Calculated properties

Al2SrTe2Se2 in #66, (011) surface by the study of adsorption in HSE06 (starting from r2SCAN+rVV10's structures) -> energy of oxygen adsorption with the Heyd–Scuseria–Ernzerhof (HSE06) functional 0.73 eV, energy of sulfur adsorption with the Heyd–Scuseria–Ernzerhof (HSE06) functional 0.21 eV, ΔΔE_ads(O − S) from HSE06 hybrid DFT 0.52 eV
Al3Ni2Y in #191 by DFT-r2SCAN -> elongation of the crystal's equilibrium form 1.04, flatness of the equilibrium crystal shape 1, surface area fraction of the dominant form on the equilibrium crystal shape 30 %, weighted surface energy of the Wulff shape 1.745 J m-2, formation energy ΔEf for a 5 nm crystallite -0.475 eV/atom, sphericity of the equilibrium crystal shape 0.97
CdSiAsP in #9 by r2SCAN+rVV10 -> volume per atom 22.3 Å^3/atom
Ta2MgN3 in #193, H interstitial defect by the study of a defect (r2SCAN, against HSE06's band edges) -> energy of formation of the defect with the Fermi energy at the gap centre, in the growth limit that favours it 1.85 eV